Calculated properties

Crystal; Symmetry; Case; Theory; Remark; Result
NbRh5Si; P4/mmm; neutral Rh-on-Si antisite, 28-atom cell, from the pure elements; r²SCAN+SOC; doubtful: it includes the strain energy of another functional's geometry; defect formation energy 5.0 eV
Ni2Mo3O8; P6_3mc; Bi_Ni (6-fold site), on 1 of 4 sublattice sites; PBEsol; doubtful: the cells may differ in a second way, such as a distortion that only some of them made, so their differences needn't come from the stated change; largest spin moment on one atom 1.463 μB
(001) CuZrF6 surface; C2/m; 12.4-Å-thick slab; r²SCAN+D3(BJ)-ATM; -; net moment 0.1 μB per atom
MgAgAs-type ErAuSn; -; -; r²SCAN+SOC; -; net moment 0.9 μB per atom